tantalum (Im-3m, No. 229) | optB88-vdW | compression modulus 197 GPa [observed: bulk modulus = 194 GPa (bcc, ultrasonic)]